Simulation summary

crystal & space group & case & method & remark & result \\
\hline
As₄Se₂S₃ & C2/c, No. 15 & - & HSE06+D3(BJ) & - & calculated minimum direct band gap 1.589 eV; median of the energy distribution of optical transitions 4.740 eV \\
SnCd₃STe₃ & P3m1, No. 156 & (112̄0) in-plane biaxial strain of +0.8% & HSE06 & - & atomic volume 34 A^3/atom \\
VS₂ & P6₃/mmc, No. 194 & - & r2SCAN+D3(BJ) & - & ρ_calc 3.810 g/cm³; mean nearest-neighbor separation 2.335 angstrom; a-axis length 3.166 angstrom; lattice parameter c 23.12 angstrom; average distance from the V site to its 6 nearest neighbors 2.335 angstrom \\
cubic perovskite NaNbO₃ & - & at 8 gigapascals & r2SCAN+D3(BJ) & doubtful & conduction-band effective mass 0.41 m_e \\